## TaCu (Pm-3m)
hybrid DFT (HSE06) results
density of states within about 0.2 eV of the Fermi energy: 0.232 states/eV per atom

## A15 Cr3Rh (Pm-3n), +0.5% biaxial strain in the (001) plane
DFT-LDA results
density of states within about 0.2 eV of the Fermi energy: 1.653 states/eV per atom

## tetragonal Zr5Se4 (I4/m, tetragonal), +1% axial strain in the [110] direction
GAM results
density of states within about 0.2 eV of the Fermi energy: 0.644 states/eV per atom

## tetragonal Hf2Ge (I4/mcm, tetragonal), +0.5% axial strain in the [001] direction
HSE12s+SOC results
remark: doubtful
density of states within about 0.2 eV of the Fermi energy: 0.369 states/eV per atom

## HfRu2Cu (P4/mmm), at 8 GPa
DFT-LDA results
density of states within about 0.2 eV of the Fermi energy: 1.060 states/eV per atom
mean magnitude of the group velocity on the Fermi surface: 3.539 10⁵ m/s

## PrMo2Si2C (P4/mmm), -0.75% biaxial strain in the (001) plane
DFT (r2SCAN) results
density of states within about 0.2 eV of the Fermi energy: 0.461 states/eV per atom
energy difference ΔE with respect to the unstrained lattice: 2.576 meV atom⁻¹
average in-plane normal stress (+ tensile, − compressive): -3.381 GPa

## Sr2WTiO6 (C2/m), -1.6% uniaxial strain along [100]
optB88-vdW results
density of states within about 0.2 eV of the Fermi energy: 0.281 states/eV per atom

## TiP (Fm-3m)
TPSS results
density of states within about 0.2 eV of the Fermi energy: 0.652 states/eV per atom
mean magnitude of the group velocity on the Fermi surface: 5.133 10⁵ m/s

## PdAl6 (P4/mmm)
TPSS results
density of states within about 0.2 eV of the Fermi energy: 0.415 states/eV per atom

## tetragonal ZnY2Pd3 (P4/mmm, tetragonal), -1% (001) biaxial strain
DFT-LDA results
remark: doubtful: the k-mesh, or the interpolation on it, may be too coarse
density of states within about 0.2 eV of the Fermi energy: 0.494 states/eV per atom
energy difference ΔE with respect to the unstrained lattice: 2.008 meV atom⁻¹
average in-plane normal stress (+ tensile, − compressive): -1.322 GPa

## Sr3Ga2As4 (C2/m), -0.5% uniaxial strain along [010]
BEEF-vdW results
density of states within about 0.2 eV of the Fermi energy: 0.079 states/eV per atom

## monoclinic NiCuSn2 (P2_1/m, monoclinic)
DFT (r2SCAN) results
density of states within about 0.2 eV of the Fermi energy: 0.362 states/eV per atom